Compound	Symmetry	System	Method	Average nearest-neighbour interatomic distance [Å]	Mean distance between the arsenic site and the 4 closest atoms [Å]
AsGa2BN4	Pm	on the lattice of InGa2BN4	DFT-PBE	1.810	2.177